Crystal	System	Theory	Remark	Thermochemical threshold energy at 0 K [eV]
gas-phase dissociative ionization e⁻ + AlMe(NHMe) → Al(NHMe) + CH3⁺ + 2 e⁻	-	CCSD(T)//ωB97X-D3(BJ)	not checked against measurements	11.46
dissociative electron attachment to gas-phase TeOF yielding F⁻ and TeO	-	ωB97M-V//ωB97X-D3(BJ)	not checked against measurements	0.36
electron-induced heterolytic cleavage WHF<sub>4</sub> → WHF<sub>3</sub>⁺ + F⁻ in the gas phase	-	PBE0-D3(BJ)//ωB97X-D3(BJ)	not checked against measurements	10.21
gas-phase dissociative ionization e⁻ + Rh(acac)(C4H6) → Rh(acac)⁺ + 1,3-C4H6 + 2 e⁻	acac: acetylacetonato, ligand: butadiene	ωB97M-V//ωB97X-D3(BJ)	not checked against measurements	9.85
gas-phase dissociative electron attachment e⁻ + InMe(OAc) → InMe⁻ + OAc	-	r2SCAN-D4//ωB97X-D3(BJ)	not checked against measurements	2.50
the gas-phase ion-pair formation e⁻ + PdF3 → PdF2⁺ + F⁻ + e⁻	-	r2SCAN-D4//ωB97X-D3(BJ)	not checked against measurements; a ground state's spin is unsure	10.15
gas-phase electron–PbH<sub>2</sub> collision process yielding the PbH⁺ fragment ion, a neutral H atom and 2 free electrons	-	r2SCAN-D4//ωB97X-D3(BJ)	not checked against measurements	9.51
polar dissociation of an isolated PH(CF<sub>3</sub>) molecule to PH⁻ and CF<sub>3</sub>⁺ by electron impact	-	r2SCAN-D4//ωB97X-D3(BJ)	not checked against measurements	10.84
H⁺ + Cr + 2e⁻ channel in the electron ionization of gas-phase CrH	-	ωB97M-V//ωB97X-D3(BJ)	not checked against measurements	15.71
the gas-phase dissociative ionization e⁻ + C2F5CH=CH2 → C2F5⁺ + C2H3 + 2 e⁻	parent molecule: 3,3,4,4,4-pentafluoro-1-butene	B2GP-PLYP-D3(BJ)//ωB97X-D3(BJ)	this method's mean absolute error is over its lab check's limit	13.77
dissociative ionization channel e⁻ + GaH<sub>3</sub>(NH<sub>3</sub>)(g) → GaH<sub>3</sub>⁺(g, loosely bound fragments) + NH<sub>3</sub>(g) + 2 e⁻	-	CCSD(T)//ωB97X-D3(BJ)	not checked against measurements	11.12
gas-phase dissociative ionization e⁻ + SeHEt → SeEt + H⁺ + 2 e⁻	-	PBE0-D3(BJ)//ωB97X-D3(BJ)	not checked against measurements	16.76
gas-phase reaction e + FeCl(CO)<sub>2</sub> → Fe(CO)<sub>2</sub> + Cl⁺ + 2e	-	ωB97M-V//ωB97X-D3(BJ)	not checked against measurements; unsure, as CCSD(T) disagrees; the double hybrid and the other functionals disagree; a ground state's spin is unsure	17.27
gas-phase dissociative electron attachment e⁻ + BMe(NH2)2 → BMe(NH2)⁻ + NH2	-	B2GP-PLYP-D3(BJ)//ωB97X-D3(BJ)	not checked against measurements	5.46
electron-induced heterolytic cleavage RuF(CO)<sub>3</sub> → Ru(CO)<sub>3</sub>⁺ + F⁻ in the gas phase	-	CCSD(T)//ωB97X-D3(BJ)	not checked against measurements	8.36
the gas-phase dissociative electron attachment e⁻ + SnF3I → SnF3 + I⁻	-	B2GP-PLYP-D3(BJ)//ωB97X-D3(BJ)	not checked against measurements	-0.40
the gas-phase dissociative ionization e⁻ + Co(CO)2(NO)(NH3) → Co(CO)2(NH3)⁺ + NO + 2 e⁻	-	PBE0-D3(BJ)//ωB97X-D3(BJ)	not checked against measurements	7.83
F-loss channel forming ZrHF<sub>2</sub>⁻ in DEA to gaseous ZrHF<sub>3</sub>	-	ωB97M-V//ωB97X-D3(BJ)	not checked against measurements	6.01
electron-induced heterolytic cleavage TaCl<sub>3</sub>(OH) → TaCl<sub>2</sub>(OH)⁺ + Cl⁻ in the gas phase	-	ωB97M-V//ωB97X-D3(BJ)	not checked against measurements	7.88
the gas-phase ion-pair formation e⁻ + SiH3(NHtBu) → SiH2(NHtBu)⁺ + H⁻ + e⁻	-	B2GP-PLYP-D3(BJ)//ωB97X-D3(BJ)	not checked against measurements	9.35
gas-phase ion-pair formation e⁻ + SiMe(OSiH3) → SiMe⁺ + SiH3O⁻ + e⁻	-	ωB97M-V//ωB97X-D3(BJ)	not checked against measurements	9.05
gas-phase dissociative electron attachment e⁻ + InCl(OMe) → In(OMe)⁻ + Cl	-	B2GP-PLYP-D3(BJ)//ωB97X-D3(BJ)	not checked against measurements	1.82
gas-phase reaction e + RuH<sub>2</sub>Cl<sub>2</sub> → RuH<sub>2</sub>Cl + Cl⁺ + 2e	-	r2SCAN-D4//ωB97X-D3(BJ)	not checked against measurements; a species has a lower, rearranged form	17.08
gas-phase dissociative ionization e⁻ + Co(tmeda) → Co + tmeda⁺ + 2 e⁻	tmeda: tetramethylethylenediamine	B2GP-PLYP-D3(BJ)//ωB97X-D3(BJ)	not checked against measurements; a ground state's spin is unsure; an electronic state is unsure	7.60